Calculated properties

CH$_{2}$OH on the Rh(211) surface at a hexafluoroacetylacetonate precoverage of 1.7 nm⁻², 1.78 nm² cell, hfac: hexafluoroacetylacetonate
functional: RPBE//rev-vdW-DF2
remark: the same calculation in rev-vdW-DF2 missed its lab check on clean surfaces; the layer has a lower arrangement that the search missed; the search may have missed a lower arrangement of the layer; the clean surface's cell may differ in width
change in adsorption energy relative to the clean surface (positive = weaker binding): -0.09 eV